lonsdaleite Ge, (0001) face, 16.8 Å layer with hydrogen surface passivation by GGA-PBEsol → excess energy per unit surface area vs. the bulk and free H₂ molecules 0.304 J/m2